{"formula": "TiRhAl2", "sg": "P4/mmm", "xc": "WC", "density of states within about 0.2 eV of the Fermi energy [states/eV per atom]": 0.686, "avg. Fermi velocity vF [10⁵ m/s]": 3.330}
{"formula": "Sc4C2SbP", "sg": "P-6m2", "xc": "r2SCAN-L", "density of states within about 0.2 eV of the Fermi energy [states/eV per atom]": 0.239}
{"formula": "TaSe2", "sg": "R-3m", "case": "+3.38% shear strain between [1-100] and [11-20]", "xc": "rev-vdW-DF2", "density of states within about 0.2 eV of the Fermi energy [states/eV per atom]": 0.563, "avg. Fermi velocity vF [10⁵ m/s]": 4.840, "strain energy [meV per atom]": 4.331, "tangential stress [GPa]": 1.769}
{"formula": "Sn2PtS3Te3", "sg": "P3m1", "xc": "r2SCAN-L", "density of states within about 0.2 eV of the Fermi energy [states/eV per atom]": 0.216}
{"formula": "SrCo2As2", "sg": "I4/mmm", "xc": "PBEsol+SOC", "density of states within about 0.2 eV of the Fermi energy [states/eV per atom]": 0.646, "largest atomic spin magnetic moment [μB]": 0.544, "magnitude of the largest atomic orbital magnetic moment [μB]": 0.023}
{"formula": "LaCoAl5", "sg": "P4/mmm", "xc": "HSE06 hybrid DFT", "density of states within about 0.2 eV of the Fermi energy [states/eV per atom]": 0.214}
{"formula": "Ti2Si3", "sg": "Fdd2", "xc": "HSE06 hybrid DFT", "density of states within about 0.2 eV of the Fermi energy [states/eV per atom]": 0.445}
{"formula": "Ba2BiSb2", "sg": "Immm", "xc": "PBEsol+SOC", "density of states within about 0.2 eV of the Fermi energy [states/eV per atom]": 0.419}
{"formula": "Zr2N2Te", "sg": "P63/mmc", "case": "+1% biaxial strain in the (0001) plane", "xc": "r2SCAN meta-GGA", "density of states within about 0.2 eV of the Fermi energy [states/eV per atom]": 0.080, "strain energy [meV per atom]": 2.906, "half-trace of the in-plane stress tensor (compression negative) [GPa]": 2.717}
{"formula": "NbRhCu", "sg": "I4mm", "xc": "OFR2", "density of states within about 0.2 eV of the Fermi energy [states/eV per atom]": 0.886, "avg. Fermi velocity vF [10⁵ m/s]": 2.311}
{"formula": "W3Mo", "sg": "Pm-3n", "xc": "DFT-LDA", "density of states within about 0.2 eV of the Fermi energy [states/eV per atom]": 0.362}
{"formula": "Ti3Mo2", "sg": "R-3m", "case": "biaxial ε∥ = +2%, (0001) plane", "xc": "optB88-vdW", "density of states within about 0.2 eV of the Fermi energy [states/eV per atom]": 1.334, "strain energy [meV per atom]": 10.42, "half-trace of the in-plane stress tensor (compression negative) [GPa]": 5.226}
{"formula": "InGaPSb", "sg": "R3m", "case": "with the lattice vectors of InGaAsSb", "xc": "HSE06 hybrid DFT", "density of states within about 0.2 eV of the Fermi energy [states/eV per atom]": 0.065}
{"formula": "AuCd-type MoPt", "xc": "rVV10", "density of states within about 0.2 eV of the Fermi energy [states/eV per atom]": 0.780, "avg. Fermi velocity vF [10⁵ m/s]": 3.518}
{"formula": "NbMoPd", "sg": "P4/nmm", "case": "+2% biaxial strain in the (001) plane", "xc": "LAK", "density of states within about 0.2 eV of the Fermi energy [states/eV per atom]": 0.632}
{"formula": "NbMo5", "sg": "Cmmm", "xc": "r2SCAN+rVV10", "density of states within about 0.2 eV of the Fermi energy [states/eV per atom]": 0.497}
{"formula": "MoRh", "sg": "P4/mmm", "xc": "vdW-DF2", "density of states within about 0.2 eV of the Fermi energy [states/eV per atom]": 0.634, "avg. Fermi velocity vF [10⁵ m/s]": 6.289}
{"formula": "CaCdCu", "sg": "P4/nmm", "xc": "r2SCAN meta-GGA", "density of states within about 0.2 eV of the Fermi energy [states/eV per atom]": 0.498, "direction-averaged ωp [eV]": 5.676, "ab-plane unscreened plasma frequency [eV]": 6.407, "ħω_p,c [eV]": 3.816, "⟨ρλ⟩ (orientational average) [10⁻¹⁶ Ω m²]": 11.84, "basal-plane ρλ [10⁻¹⁶ Ω m²]": 9.408}
{"formula": "ScCu4Au", "sg": "F-43m", "xc": "WC", "density of states within about 0.2 eV of the Fermi energy [states/eV per atom]": 0.597}
{"formula": "Pb2CGe", "sg": "I-42d", "xc": "MS2", "density of states within about 0.2 eV of the Fermi energy [states/eV per atom]": 0.114}
{"formula": "IrPd", "sg": "P4/mmm", "xc": "HISS", "density of states within about 0.2 eV of the Fermi energy [states/eV per atom]": 0.704, "avg. Fermi velocity vF [10⁵ m/s]": 5.681}
{"formula": "La2PdSi3", "sg": "Pmm2", "case": "biaxial ε∥ = +3%, (001) plane", "xc": "DFT (PBEsol)", "density of states within about 0.2 eV of the Fermi energy [states/eV per atom]": 0.448, "strain energy [meV per atom]": 18.65, "half-trace of the in-plane stress tensor (compression negative) [GPa]": 4.494}
{"formula": "YB2", "sg": "I4/mmm", "case": "with the lattice vectors of YC2", "xc": "DFT (PBEsol)", "density of states within about 0.2 eV of the Fermi energy [states/eV per atom]": 0.445, "avg. Fermi velocity vF [10⁵ m/s]": 6.135}
{"formula": "ZrGe", "sg": "Cmcm", "case": "+3% biaxial strain in the (001) plane", "xc": "HSE06 hybrid DFT", "density of states within about 0.2 eV of the Fermi energy [states/eV per atom]": 0.285, "avg. Fermi velocity vF [10⁵ m/s]": 5.084, "strain energy [meV per atom]": 23.91, "half-trace of the in-plane stress tensor (compression negative) [GPa]": 6.466}